{"formula": "reaction Si2H6* → 2 SiH3* on Co/Si-terminated CoSi(100) precovered with 2.6 acac per nm²", "case": "1.56 nm² cell, acac: acetylacetonate", "xc": "optB88-vdW//rev-vdW-DF2", "remark": "the same calculation in rev-vdW-DF2 missed its lab check on clean surfaces' barriers; the barrier may be too high, as the path starts above the reactants' lowest state", "reverse activation barrier from the separately adsorbed products [eV]": 1.19, "energy of the transition state relative to the gas-phase reactant [eV]": 0.56}
{"formula": "dissociation of adsorbed SiH2I2 into adsorbed SiHI2 and adsorbed H on Ni-terminated δ-Ni2Si(100), axes ordered b < a < c, at a PF3 precoverage of 2.9 nm⁻²", "case": "supercell area of 1.05 nm²", "xc": "r2SCAN+rVV10//rev-vdW-DF2", "remark": "the same calculation in rev-vdW-DF2 missed its lab check on clean surfaces' barriers; the layer rearranges into a higher form than its reference, and a lower one may exist", "reverse activation barrier from the separately adsorbed products [eV]": 0.33, "energy of the transition state relative to the gas-phase reactant [eV]": -2.40, "energy of the transition state less that on the clean surface, both relative to the gas [eV]": 0.36}
{"formula": "CH3CH2I* → CH2CH2I* + H* on Ru(0001) precovered with 2.9 tmm nm⁻²", "case": "1.02 nm² cell, tmm: trimethylenemethane", "xc": "RPBE//rev-vdW-DF2", "remark": "an adsorbed state may be short-lived; further bonds break past the saddle", "reverse activation barrier from the separately adsorbed products [eV]": 0.52}
{"formula": "CuI* → Cu* + I* step on aluminum-terminated θ-CuAl2(001) carrying an extra 15.7 adsorbed Al per nm²", "case": "supercell area of 1.46 nm²", "xc": "rev-vdW-DF2", "remark": "this method missed its lab check on clean surfaces' barriers; the surface itself rearranges; an adsorbed state may be short-lived", "reverse activation barrier from the separately adsorbed products [eV]": 0.18}
{"formula": "SiH2I2(ad) → SiHI2(ad) + H(ad) on RuSi(110) (CsCl prototype, Ru/Si-terminated) with CO precoverage 6.2 nm⁻²", "case": "supercell area of 0.97 nm²", "xc": "r2SCAN+rVV10//rev-vdW-DF2", "remark": "the same calculation in rev-vdW-DF2 missed its lab check on clean surfaces' barriers", "reverse activation barrier from the separately adsorbed products [eV]": 1.13, "energy of the transition state relative to the gas-phase reactant [eV]": -0.72}
{"formula": "Rh(CO)2* → Rh(CO)* + CO* on Al(CH3)-precovered (5.9 nm⁻²) Al/Rh-terminated RhAl(110)", "case": "supercell area of 1.01 nm²", "xc": "rev-vdW-DF2", "remark": "this method missed its lab check on clean surfaces' barriers; the layer rearranges into a higher form than its reference, and a lower one may exist; the saddle has no imaginary mode on a rigid slab", "reverse activation barrier from the separately adsorbed products [eV]": 1.18}
{"formula": "reaction SiH2I2* → SiH2I* + I* on Si-terminated IrSi(011) (axes b < a < c) precovered with 2.5 CH2CHCH2 per nm²", "case": "supercell area of 1.57 nm²", "xc": "r2SCAN+rVV10//rev-vdW-DF2", "remark": "the same calculation in rev-vdW-DF2 missed its lab check on clean surfaces' barriers; the saddle is mainly another motion than the bond's breaking", "reverse activation barrier from the separately adsorbed products [eV]": 3.24}
{"formula": "decomposition of surface-bound SiH2Cl2 to surface-bound SiH2Cl and Cl on Si-terminated Mo3Si(110) bearing an Cl precoverage of 8.9 per nm²", "case": "supercell area of 1.35 nm²", "xc": "RPBE//rev-vdW-DF2", "remark": "the layer rearranges into a higher form than its reference, and a lower one may exist; DFT didn't follow the whole path", "reverse activation barrier from the separately adsorbed products [eV]": 0.90, "energy of the transition state relative to the gas-phase reactant [eV]": 4.42}
{"formula": "the reaction HI* → H* + I* on Rh(111) precovered with 1.9 acac per nm²", "case": "1.57 nm² cell, acac: acetylacetonate", "xc": "RPBE//rev-vdW-DF2", "remark": "the saddle is mainly another motion than the bond's breaking", "reverse activation barrier from the separately adsorbed products [eV]": 1.87}
{"formula": "SiH2Cl2* → SiHCl2* + H* on Si-terminated C54-TiSi2(111) with 5.9 I/nm² preadsorbed", "case": "supercell area of 1.36 nm²", "xc": "rev-vdW-DF2", "remark": "this method missed its lab check on clean surfaces' barriers; the surface itself rearranges; an adsorbed state may be short-lived; the layer has a lower arrangement that the search missed; counts from the reactant's rearranged layer; the top may be too high, as its layer is in a higher form than the reactant's", "reverse activation barrier from the separately adsorbed products [eV]": 1.03}
{"formula": "the reaction Si2H6* → SiH3SiH2* + H* on Si-terminated NbSi2(10-12) precovered with 6.5 Br per nm²", "case": "1.53 nm² cell", "xc": "optB88-vdW//rev-vdW-DF2", "remark": "the same calculation in rev-vdW-DF2 missed its lab check on clean surfaces' barriers; the surface itself rearranges; the layer rearranges into a higher form than its reference, and a lower one may exist; an adsorbed state may be short-lived; the saddle has no imaginary mode on a rigid slab; DFT didn't follow the whole path", "reverse activation barrier from the separately adsorbed products [eV]": 0.96}
{"formula": "cleavage of SiH2I2* into SiH2I* + I* on a tetragonal MoSi2(112) slab terminated by Si and pre-covered by 1.8 C6H6 per nm²", "case": "supercell area of 1.65 nm²", "xc": "rev-vdW-DF2", "remark": "this method missed its lab check on clean surfaces' barriers; an adsorbed state may be short-lived", "reverse activation barrier from the separately adsorbed products [eV]": 1.49}
{"formula": "Al(CH3)3* → Al(CH3)2* + CH3* on CH2CHCH2-precovered (3.2 nm⁻²) Al/Ni-terminated NiAl(110)", "case": "supercell area of 0.94 nm²", "xc": "optB88-vdW//rev-vdW-DF2", "remark": "the same calculation in rev-vdW-DF2 missed its lab check on clean surfaces' barriers; the saddle has no imaginary mode on a rigid slab", "reverse activation barrier from the separately adsorbed products [eV]": 0.54}
{"formula": "CH3OH* → CH3* + OH* on N(CH3)2-precovered Mo(321) (3.6 N(CH3)2/nm²)", "case": "supercell area of 1.11 nm²", "xc": "RPBE//rev-vdW-DF2", "reverse activation barrier from the separately adsorbed products [eV]": 2.78, "energy of the transition state relative to the gas-phase reactant [eV]": 1.55, "energy of the transition state less that on the clean surface, both relative to the gas [eV]": 1.26}
{"formula": "TaI(ads) → Ta(ads) + I(ads) on TaSi2(10-12) (Si termination) with 15.7 Si nm⁻² preadsorbed", "case": "supercell area of 1.53 nm²", "xc": "optB88-vdW//rev-vdW-DF2", "remark": "the same calculation in rev-vdW-DF2 missed its lab check on clean surfaces' barriers; the surface itself rearranges; the layer rearranges into a lower form than its reference; an adsorbed state may be short-lived; counts from the reactant's rearranged layer; the top may be too high, as its layer is in a higher form than the reactant's; the layer is metastable", "reverse activation barrier from the separately adsorbed products [eV]": 0.37}
{"formula": "the reaction Si2H6* + Cl* → SiH3SiH2* + HCl* on Si-terminated PtSi(011) (axes b < a < c) precovered with 6.3 Cl per nm²", "case": "1.58 nm² cell", "xc": "RPBE//rev-vdW-DF2", "remark": "the barrier may be too high, as the path starts above the reactants' lowest state; the surface itself rearranges; the layer rearranges into a higher form than its reference, and a lower one may exist", "reverse activation barrier from the separately adsorbed products [eV]": 1.70}